We ran r2SCAN on HSE06 geometries on the P_N defect in wurtzite aluminium nitride (charge +3, spin 1/2, about C1 symmetry, nucleus: Al with 4 N at 1.87 to 1.91 Å, 4.97 Å from the atom with the most spin) (remark: a lower, rearranged state exists; the isotropic part lacks core polarization) and found that its isotropic hyperfine parameter a for ²⁷Al is 8.96 MHz and its axial part b of the aluminum-27 hyperfine interaction (A∥ = A_iso + 2b) is 2.05 MHz.
When Al on Zn's site next to N on O's site in InGaZnO4 (P2/m) (Ga and Zn ordered in rows, charge +1, spin 1/2, on the O site with 2 Ga and 2 Zn at a mean 2.03 Å, about Cs symmetry, nucleus: Al with 4 O at 1.79 to 2.22 Å and 1 N at 1.91 Å, part of the defect, 1.91 Å from the atom with the most spin) is calculated with PBEsol on HSE06 geometries (remark: the isotropic part lacks core polarization), the isotropic hyperfine parameter a for ²⁷Al is -28.8 MHz and the axial part b of the aluminum-27 hyperfine interaction (A∥ = A_iso + 2b) is 0.85 MHz.
We ran HSE06 on Si on Al's site next to interstitial H in α-Al2O3 (R-3c) (charge -1, spin 1/2, about C3 symmetry, nucleus: Al with 6 O at 1.78 to 1.99 Å, 3.94 Å from the atom with the most spin, mean of 3 alike) (remark: the isotropic part lacks core polarization) and found that its isotropic hyperfine parameter a for ²⁷Al is 5.28 MHz and its axial part b of the aluminum-27 hyperfine interaction (A∥ = A_iso + 2b) is 0.50 MHz.
When Al on Si's site next to B on Si's site in diamond cubic Si (Fd-3m) (charge -1, spin 1/2, about C3v symmetry, nucleus: Al with 1 B at 2.28 Å and 3 Si at 2.46 Å, part of the defect, 2.28 Å from the atom with the most spin) is calculated with DD-PBE0 on HSE06 geometries (remark: probably depends on the cell's size; the isotropic part lacks core polarization), the isotropic hyperfine parameter a for ²⁷Al is 17.2 MHz and the axial part b of the aluminum-27 hyperfine interaction (A∥ = A_iso + 2b) is 13.2 MHz.
We ran r2SCAN on HSE06 geometries on N_i–Al_Ga in wurtzite gallium mononitride (charge 0, spin 1/2, about C1 symmetry, nucleus: Al with 5 N at 1.85 to 2.15 Å, part of the defect, 1.85 Å from the atom with the most spin) (remark: the isotropic part lacks core polarization) and found that its isotropic hyperfine parameter a for ²⁷Al is -9.01 MHz and its axial part b of the aluminum-27 hyperfine interaction (A∥ = A_iso + 2b) is 2.12 MHz.
We ran r2SCAN on HSE06 geometries on the Al_Si defect in α-quartz silicon(IV) oxide (P3221) (charge 0, spin 1/2, about C1 symmetry, nucleus: Al with 4 O at 1.69 to 1.83 Å, part of the defect, 1.83 Å from the atom with the most spin) (remark: HSE06, which gave the structure, may spread the hole too far; the isotropic part lacks core polarization) and found that its isotropic hyperfine parameter a for ²⁷Al is -25.3 MHz and its axial part b of the aluminum-27 hyperfine interaction (A∥ = A_iso + 2b) is 0.36 MHz.
When Al on Si's site next to a vacancy of N in Si2N2O (Cmc21) (charge +1, spin 1/2, about C1 symmetry, nucleus: Al with 1 O at 1.67 Å and 2 N at 1.78 Å, part of the defect, 3.67 Å from the atom with the most spin) is calculated with r2SCAN on HSE06 geometries (remark: this charge is never the stable one; not fully relaxed; the isotropic part lacks core polarization), the isotropic hyperfine parameter a for ²⁷Al is -1.45 MHz and the axial part b of the aluminum-27 hyperfine interaction (A∥ = A_iso + 2b) is 0.34 MHz.
When C_N–Al_Si in beta-trisilicon tetranitride (P63/m) (charge +1, spin 1/2, on the N site with 3 Si at a mean 1.73 Å, about C1 symmetry, nucleus: Al with 3 N at 1.78 to 1.79 Å and 1 C at 2.26 Å, part of the defect, 2.26 Å from the atom with the most spin) is calculated with r2SCAN on HSE06 geometries (remark: the isotropic part lacks core polarization), the isotropic hyperfine parameter a for ²⁷Al is 11.3 MHz and the axial part b of the aluminum-27 hyperfine interaction (A∥ = A_iso + 2b) is 9.10 MHz.